First-principles data

| formula | symmetry | method | ΔH_f [eV per atom] | experiment |
|---|---|---|---|---|
| Li2CaGeSe4 | I-42m, #121 | r²SCAN | -1.24 | - |
| LaYTi2O6 | Pmc21, #26 | r²SCAN+U | -3.57 | - |
| Fe2InO4 | C2/m | r²SCAN | -1.64 | - |
| TaFeP | Pnma | r²SCAN+rVV10 | -0.77 | - |
| Sr2Al2SiO7 | P-421m | r²SCAN+rVV10 | -3.34 | formation enthalpy = -941.83 kcal/mol (298 K) |
| CsCuF4 | I4/mcm, #140 | r²SCAN+U | -2.08 | - |
| Hf5ZrC4N2 | C2/m | r²SCAN | -1.41 | - |
| Sc4AgIn3 | P4/mmm, #123 | r²SCAN | -0.47 | - |